First-principles data

1. Hf5Sb9 [P4/n, #85]: r²SCAN E_form -0.50 eV/atom
2. NaAcTi2O6 [Imm2, #44]: r²SCAN E_form -3.32 eV/atom
3. α-ThSi2-type lanthanum disilicide: r²SCAN E_form -0.70 eV/atom [measured: formation enthalpy -44.4 kcal/mol (298 K)]
4. BaAuScTe3 [P21/m]: r2SCAN+rVV10 E_form -1.32 eV/atom
5. MgVBr4 [P2/m]: r2SCAN+U+rVV10 E_form -1.46 eV/atom
6. LuBiO4 [P2_1/c, #14]: r²SCAN E_form -2.18 eV/atom
7. ordered Ba0.5Sr0.5 [P6_3/mmc, #194]: r²SCAN E_form -0.03 eV/atom
8. Sb2As [C2/m]: r2SCAN+rVV10 E_form 0.07 eV/atom
9. Zr9Cu2P4 [P4/mbm]: r²SCAN E_form -1.01 eV/atom
10. Sr2CaNbO6 [C2/m, #12]: r²SCAN E_form -2.96 eV/atom
11. NpIr3B2 [P6/mmm]: r²SCAN E_form -0.67 eV/atom
12. C7H12Ag3N3O6S [P-1, #2]: r2SCAN+rVV10 E_form -0.47 eV/atom